Computed values

r²SCAN predicts that P at the coincidence-site interface formed by Ir(111) and wurtzite-type AlN(000-1) with N termination (solute occupying the most open Ir site, one per 0.77 nm², surface cells matched 4:3, rotated by 30°, AlN strained 1% and 1%) (remark: not checked against measurements; an idealized interface, with no sites tried inside the AlN) has a segregation energy from a substitutional site in bulk Ir (negative if bound) of -2.20 eV. LDA gives layered hexagonal AlN co-doped with 12.5 cat% Li and 25 cat% Si, held flat (unstressed, disorder represented by a single Al30Si12Li6N48 quasirandom cell) (remark: not checked against measurements) an energy relative to the wurtzite phase of 182.0 meV per formula unit. HSE06 on r2SCAN geometries gives GaSb (F-43m) with Te on 6.25% of the Sb sites (1.1×10²¹ cm⁻³) (periodic array of neutral dopants, at the undoped r2SCAN+rVV10 lattice, no spin-orbit coupling) (remark: this method missed its lab check; the sampled k-points may miss some valleys) a rise of the absorption edge (undoped host with as many electrons in jellium) of 0.650 eV, an optical effective mass (undoped host with as many electrons in jellium) of 0.201 m_e and a unscreened plasma energy (undoped host with as many electrons in jellium) of 2.75 eV. HISS predicts that an aluminum–vacancy defect pair (Al_C–V_C) in cubic diamond (carbon) (spin-polarized, total moment 1 μB at charge state 0 and 2 μB at charge state -1) (remark: such values missed their lab check) has an emission width at 0 K (electron capture at charge 0) of 0.07 eV and an emission width at 0 K (hole capture at charge -1) of 0.18 eV. r2SCAN ΔSCF gives the O atom (of those within 4 Å) whose 1s level changes most at an O vacancy holding one H (charge +1) in a-In2O3 (remark: not checked against measurements; a learned potential made the glass; without the cell's charged background, about 0.2 eV higher per unit of positive charge; some sites include a lasting rearrangement of the glass) a core-level O 1s binding-energy shift (relative to its element's mean in the defect-free film, mean over 21 sites) of 0.06 eV, a core-level O 1s binding-energy shift (relative to its element's mean in the defect-free film, lowest of 21 sites) of -0.40 eV, a core-level O 1s binding-energy shift (relative to its element's mean in the defect-free film, highest of 21 sites) of 0.72 eV, a core-level O 1s binding-energy shift (relative to its element's mean in the defect-free film, mean over the 10 sites where it's bonded to 3 In) of -0.08 eV and a core-level O 1s binding-energy shift (relative to its element's mean in the defect-free film, mean over the 11 sites where it's bonded to 4 In) of 0.20 eV. r²SCAN predicts that Fe_i diffusion in TaN (tantalum(III) nitride) (No. 189) (remark: not checked against measurements; a lower path may be missing) has a migration barrier (along [001]) of 1.61 eV and a upper bound on the migration barrier (in all three dimensions) of 2.41 eV. G0W0@ωB97X-D3(BJ)//ωB97X-D3(BJ) predicts that gaseous AuCl(PF3) (name: chloro(trifluorophosphine)gold) (remark: not checked against measurements) has a binding energy of occupied level 1 (counted from the highest, with levels of like energy grouped) of 10.4 eV, a binding energy of occupied level 2 (counted from the highest, with levels of like energy grouped) of 11.1 eV, a binding energy of occupied level 3 (counted from the highest, with levels of like energy grouped) of 12.3 eV, a binding energy of occupied level 4 (counted from the highest, with levels of like energy grouped) of 12.5 eV, a binding energy of occupied level 5 (counted from the highest, with levels of like energy grouped) of 13.5 eV and a binding energy of occupied level 6 (counted from the highest, with levels of like energy grouped) of 16.3 eV. HSE gives a titanium-on-aluminum substitution in Ga3AlP4 (No. 215) (alloy with an ordered atomic arrangement) (remark: this method missed its lab check on levels) a zero phonon line (electron capture at charge +1) of 1.57 eV, a relaxation energy (electron capture at charge +1) of 0.15 eV, a mean phonon energy (electron capture at charge +1) of 40 meV, a lower bound on the Huang Rhys factor (electron capture at charge +1) of 3.9, a classical barrier to nonradiative capture (electron capture at charge +1) of 3.26 eV and an emission peak if radiative (electron capture at charge +1) of 1.42 eV. HSE06 ΔSCF gives an O atom (bonded to 1 H at 0.98 Å, 2 In at 2.11 to 2.26 Å and 1 Zn at 2.18 Å; bonded to the added H; 6.2 Å into the amorphous In3GaZn2O8 from the interface) at an O vacancy with added 2 H (charge +4; 6.8 Å into the amorphous In3GaZn2O8 from the interface) in a stack of Al2O3 on In3GaZn2O8 (both amorphous) (remark: atoms' shifts narrowly missed their lab check; one small model of the interface; includes a wider rearrangement of the stack; an unsure alignment; the passivant doesn't stay bonded at the defect; the defect has rebonded away from its first site) a core-level O 1s binding-energy shift (relative to the mean line inside the amorphous In3GaZn2O8 without the defect) of 2.34 eV. HSE06 ΔSCF on r2SCAN+rVV10 geometries predicts that an O atom (in C7H9MgO3; bonded to C and O; one of 2 alike) of the adsorbed product of the step O-Mg(EtCp)* + O3 → O-Mg(EtCpO3)* (earlier: Mg(EtCp)2 binds at O-H and loses EtCp as EtCpH) on α-cristobalite SiO2(101) with 4.9 Q³ silanols/nm² (surface coverage 0.61 nm⁻²) (remark: not checked against measurements; the product may have lower forms; less sure, as electrons probably drifted into a level that the hole pulls down) has a core-level O 1s binding-energy shift (relative to O bonded to O in gaseous O3) of -3.56 eV. HSE06 ΔSCF on r2SCAN geometries predicts that an O atom (neighbours Ga at 1.99 Å (which has 5 O), In at 2.15 Å (5 O), In at 2.19 Å (4 O), In at 2.19 Å (3 O); 2.84 Å from the defect) at an O vacancy holding one H (charge -1; as H on metal; the missing O was bonded to 4 In; nearest metals In at 2.0 Å, In at 2.2 Å, In at 2.4 Å, In at 2.6 Å and Ga at 3.4 Å) in amorphous In-Ga oxide (In:Ga = 2:1) (remark: not checked against measurements; a learned potential made the glass; it may ionize in a larger cell; metals trap two of the electrons, and in HSE06 such forms are almost never as stable as charge +1; includes a lasting rearrangement of the glass; without the cell's charged background, about 0.2 eV higher per unit of positive charge) has a core-level O 1s binding-energy shift (relative to its element's mean in the defect-free film) of 0.08 eV. r²SCAN predicts that W_Ti at the unstable stacking fault along the 1/3[-12-10] slip path on (10-10) in Ti (titanium) (No. 194) (remark: this method probably overstates the magnetism) has a distance from W to its nearest atom (on the site nearest the fault plane) of 2.617 Å and a distance from W to its nearest atom (far from the fault) of 2.773 Å. r²SCAN gives an O atom (bonded to 3 Ga; 2.96 Å from the defect) at an O vacancy holding one H (charge -1; as H on metal; the missing O was bonded to 3 Ga; nearest metals Ga at 1.8 Å, Ga at 1.8 Å, Ga at 1.9 Å, Zn at 3.6 Å and Ga at 3.6 Å) in amorphous gallium zinc oxide with an atomic Ga:Zn ratio of 5:1 (remark: such values missed their lab check; a learned potential made the glass; metals trap two of the electrons) a quadrupole coupling C_Q of ¹⁷O of 5.37 MHz and a field-gradient asymmetry η of 0.48. r2SCAN ΔSCF on HSE06 geometries predicts that a Hf atom (bonded to 5 O at 1.99 to 2.15 Å; 2.0 Å from the defect's centre; 0.6 Å into the amorphous HfO2 from the interface) at an O vacancy (charge 0; 2.0 Å into the amorphous HfO2 from the interface) in a stack of HfO2 on InGa3Zn2O8 (both amorphous) (remark: atoms' shifts narrowly missed their lab check; one small model of the interface; this charge may be bound only by the small cell; the frozen core made Hf's shifts 21% too large in test molecules) has a core-level Hf 4f binding-energy shift (relative to the same atom without the defect) of -0.74 eV. HISS gives an S vacancy near the interface between amorphous HfO2 and monolayer MoS2, HfO2 on top (1.5 Å into the monolayer MoS2 from interface 1, at a site bonded to 3 Mo, Fermi level at the VBM of monolayer MoS2, against orthorhombic S8) (remark: one site in one model; not checked against measurements) a formation energy (charge +1) of 2.98 eV, a formation energy (charge 0) of 3.19 eV and a formation energy (charge -2) of 6.29 eV. PBEsol on HSE06 geometries gives a fluorine–scandium defect pair (F_O–Sc_Hf) in HfZrO4 (hafnium zirconate) (No. 7) (polar orthorhombic phase, Hf and Zr in alternate (001) planes, charge -1, spin 1/2, on the O site with 2 Hf and 1 Zr at a mean 2.11 Å, about C1 symmetry, nucleus: Zr with 7 O at 2.06 to 2.26 Å, 3.52 Å from the atom with the most spin) (remark: hardly checked against measurements for such a metal; much of the isotropic part may be the PAW potential's error; the isotropic part is numerically unsure by about 3 MHz; the orbital term is left out, and may be large; the isotropic part lacks core polarization) an isotropic ⁹¹Zr hyperfine coupling a of -11.8 MHz. harmonic transition-state theory on optB88-vdW//rev-vdW-DF2 predicts that AlH(CH3)2* → AlH(CH3)* + CH3* on I-precovered (5.2 nm⁻²) Al/Sc-terminated Al3Sc(111) (in-plane cell area 1.16 nm²) (remark: the same calculation in rev-vdW-DF2 missed its lab check on clean surfaces' barriers; an adsorbed state may be short-lived; only an estimate, as no saddle converged) has a log10 of the forward rate constant in s⁻¹ (200 °C) of 2.0, a log10 of the forward rate constant in s⁻¹ (300 °C) of 3.7 and a log10 of the forward rate constant in s⁻¹ (400 °C) of 4.9. HISS predicts that Be on Al's site next to a vacancy of N in wurtzite AlN (P63mc) (net spin 0 μB at charge 0 and 1 μB at charge -1) (remark: such values missed their lab check) has a vertical emission energy if radiative (electron capture at charge 0) of 0.05 eV, a vertical photoionization energy (electron release from charge -1) of 1.83 eV, a vertical emission energy if radiative (hole capture at charge -1) of 4.79 eV and a vertical photoionization energy (hole release from charge 0) of 6.57 eV. TASK on r2SCAN+rVV10 geometries gives 2H-MoSe2:Tc (P63/mmc, [Tc] = 6.7×10²⁰ cm⁻³, 4.17% of Mo sites) (bulk layered material, dopants in the neutral charge state, periodically repeated, pristine-host r2SCAN+rVV10 cell, C2v (mm2) point symmetry at the dopant site, without SOC) (remark: not checked against measurements; another form is close in energy, and other methods may prefer it) a magnetic moment per dopant of 1 μB, a magnetic moment on Tc of 0.58 μB and a magnetic moment on Tc's neighbors of 0.02 μB. HSE06 on r2SCAN geometries gives an O atom (bonded to 3 Ga; 2.96 Å from the defect) at interstitial H (charge -1; as H on metal; nearest metals Ga at 1.5 Å, Ga at 2.5 Å, Ga at 2.8 Å, Ga at 3.2 Å and Ga at 3.4 Å) in amorphous Ga2O3 (remark: such values missed their lab check; a learned potential made the glass; usually not the lowest form at this charge) a quadrupole coupling C_Q of ¹⁷O of 6.59 MHz. HSE06-D3//r2SCAN+rVV10 gives Zr(NEtMe)4 adsorbed on Si(111), with one Cl on each top Si atom (adsorbed as the whole molecule, 0.65 per square nanometre) (remark: not checked against measurements; the gap nearly closes, so it's sensitive to the cell and method) an adsorption energy (negative if bound) of -0.77 eV. LAK predicts that lanthanum on the titanium site in an amorphous HfO2/amorphous SiO2 stack between TiN(001) electrodes with 1.7 excess oxygen atoms per nm² (z = 0.6 Å from the electrode's outer plane, interface 1 (with amorphous HfO2), 5 N + 1 O coordination, 8.6×10¹³ cm⁻²) (remark: one site in one model; only its sign was checked against measurements) has a shift of the electron barrier (positive if the effective work function rises) of -0.09 eV. HSE predicts that a vanadium-on-silicon substitution paired with a silicon-site vacancy in 4H-carborundum (first defect on the hexagonal (h) and second on the cubic (k) Si site, net magnetic moment 2 μB when the charge is -1 and 1 μB when it is -2) (remark: the spin is unsure) has a mass-weighted displacement ΔQ between the charge states (-1/-2) of 1.23 amu^½ Å and a largest displacement of an atom between the charge states (-1/-2) of 0.11 Å. B2GP-PLYP-D3(BJ)//ωB97X-D3(BJ) gives the gas-phase ion-pair formation e⁻ + SiF(NMe2)3 → SiF(NMe2)2⁻ + NMe2⁺ (rearranged) + e⁻ (remark: not checked against measurements) a thermochemical threshold energy at 0 K of 8.84 eV.